Simulation summary

## Co-Ag-Cu compound CoAg2Cu [Pmm2, orthorhombic], +1.5% biaxial strain in the (001) plane
DFT-PBEsol results
d_max from Co to its first coordination shell: 2.752 Å
lattice strain perpendicular to the (001) planes: -1.553 %

## Pt-Co-Ni compound PtCoNi2 [R3m, rhombohedral]
DFT-PBEsol results
N(E) within ~0.2 eV of E_F: 1.311 states/eV per atom
Fermi-surface average of v_F: 2.876 10⁵ m/s
spin polarization near the Fermi level: -72.67 %
largest local magnetic moment (spin contribution): 1.913 μ_B

## strontium calcium lead selenide SrCaPb2Se6 [I-42m, tetragonal]
DFT-PBEsol results
mass per unit volume: 5.584 g/cm3
mean nearest-neighbour (NN) spacing: 2.753 Å
unit cell dimension a: 7.208 Å
cell length c: 11.63 Å
mean Se-site bond distance (CN = 2): 2.734 Å

## TiSiO4 (titanium orthosilicate) [P2, monoclinic], -1.5% biaxial strain in the (100) plane
DFT-PBEsol results
mean atomic volume: 15.4 Å3/atom